Calculated properties

r2SCAN run on monoclinic HfO2, Mn substituting for Hf, spin magnetic moments of 3 and 4 μB in charge states 0 and -1, respectively (remark: the host also self-traps holes; such barriers missed their lab check, and real ones can be far lower) finished: classical activation energy for hole capture at charge -1, from the CC diagram = 0.13 eV, Marcus barrier for hole capture in charge state -1 = 0.08 eV
HSE06 run on monoclinic Ga2O3, As substituting for O, O site surrounded by 3 Ga atoms averaging 1.87 Å away, m_tot(q = +1) = 0 μB, m_tot(q = 0) = 1 μB, q = 0 not in its ground-state configuration (remark: one charge is never the lowest (negative U); from an extrapolated curve; such barriers missed their lab check, and real ones can be far lower) finished: classical barrier for electron capture at charge state +1 (configuration-coordinate diagram) = 0.24 eV, Marcus electron-capture barrier, q = +1 = 0.20 eV
HSE06 run on 4H-SiC, interstitial Ir atom, N↑ − N↓ equivalent to 1 μB at q = +2 and 0 μB at q = +1, higher-lying local minimum at q = +1 (remark: one charge is never the lowest (negative U); a lower electronic state was found; such barriers missed their lab check, and real ones can be far lower) finished: classical activation energy for hole capture at charge +1, from the CC diagram = 0.51 eV, Marcus barrier for hole capture in charge state +1 = 0.28 eV
HISS run on α-quartz SiO2, Be substituting for Si, spin magnetic moments of 1 and 0 μB in charge states +1 and 0, respectively (remark: the same atoms are lower as another defect; the spin is unsure; the carrier changes its orbital on the way; from an extrapolated curve; such barriers missed their lab check, and real ones can be far lower) finished: classical activation energy for hole capture at charge 0, from the CC diagram = 0.02 eV
DD-r2SCAN run on beta-Si3N4 [P63/m], C on N's site, on the N site with 3 Si neighbours at a mean 1.73 Å, net spin 0 μB at charge +1 and 1 μB at charge 0 (remark: one vibration describes it poorly; such barriers missed their lab check, and real ones can be far lower) finished: classical activation energy for hole capture at charge 0, from the CC diagram = 0.03 eV
DD-r2SCAN run on diamond cubic Si [Fd-3m], interstitial Au, net spin 1 μB at charge 0 and 0 μB at charge -1, in a metastable form at charge -1 (remark: one charge is never the lowest (negative U); such barriers missed their lab check, and real ones can be far lower) finished: classical barrier for electron capture at charge state 0 (configuration-coordinate diagram) = 0.18 eV, Marcus electron-capture barrier, q = 0 = 0.15 eV
r2SCAN run on α-Al2O3, interstitial Au atom, spin magnetic moments of 0 and 1 μB in charge states +5 and +4, respectively (remark: the same atoms are lower as another defect; one charge is never the lowest (negative U); an unsure charge correction; one charge would lose its carrier to a band; the carrier changes its orbital on the way; such barriers missed their lab check, and real ones can be far lower) finished: classical activation energy for hole capture at charge +4, from the CC diagram = 0.62 eV
DD-r2SCAN run on InGaZnO4 [P2/m], Sn on Ga's site next to a vacancy of O, with its cations ordered, on the O site with 1 Ga + 3 In neighbours at a mean 2.15 Å, net spin 0 μB at charge +3 and 1 μB at charge +2, in a metastable form at charge +2 (remark: one charge is never the lowest (negative U); the pair isn't bound at some charges; one vibration describes it poorly; such barriers missed their lab check, and real ones can be far lower) finished: classical activation energy for hole capture at charge +2, from the CC diagram = 0.08 eV
HSE06 run on monoclinic ZrO2 [P21/c], S on O's site, on the O site with 3 Zr neighbours at a mean 2.09 Å, net spin 0 μB at charge +2 and 1 μB at charge +1 (remark: it has rearranged away from the named sites; one charge is never the lowest (negative U); the host also self-traps holes; such barriers missed their lab check, and real ones can be far lower) finished: classical activation energy for hole capture at charge +1, from the CC diagram = 0.02 eV, Marcus barrier for hole capture in charge state +1 = 0.03 eV
HSE06 run on wurtzite GaN [P63mc, hexagonal], Sc substituting for Ga complexed with a Ga vacancy, spin magnetic moments of 2 and 1 μB in charge states -1 and -2, respectively (remark: the carrier changes its orbital on the way; from an extrapolated curve; such barriers missed their lab check, and real ones can be far lower) finished: classical activation energy for hole capture at charge -2, from the CC diagram = 0.87 eV
DD-r2SCAN run on wurtzite ZnO [P63mc, hexagonal], Mn substituting for Zn, spin magnetic moments of 4 and 5 μB in charge states +1 and 0, respectively (remark: the carrier changes its orbital on the way; such barriers missed their lab check, and real ones can be far lower) finished: classical barrier for electron capture at charge state +1 (configuration-coordinate diagram) = 0.10 eV, Marcus electron-capture barrier, q = +1 = 0.14 eV, Marcus barrier for hole capture in charge state 0 = 0.01 eV